First-principles data

a-InGaZnO₄ obtained at a quenching rate of 270 K ps⁻¹, hydroxyl's H at interstitial H (charge -1; with two electrons trapped on metals) by LAK on r2SCAN geometries (remark: such values missed their lab check, which had only other elements; a learned potential made the glass; some sites may ionize in a larger cell; some sites aren't minima in HSE06; most sites include a lasting rearrangement of the glass; most sites are probably less stable than at charge +1) -> size of the quadrupole coupling C_Q of ²H (mean over 32 sites) 0.246 MHz, size of the quadrupole coupling C_Q of ²H (lowest of 32 sites) 0.100 MHz, size of the quadrupole coupling C_Q of ²H (highest of 32 sites) 0.319 MHz, scatter (1σ) of the size of the quadrupole coupling C_Q of ²H (over 32 sites) 0.054 MHz, size of the quadrupole coupling C_Q of ²H (mean over the 3 sites where its O is bonded to 2 Ga and 1 Zn) 0.235 MHz, size of the quadrupole coupling C_Q of ²H (mean over the 4 sites where its O is bonded to 2 In) 0.228 MHz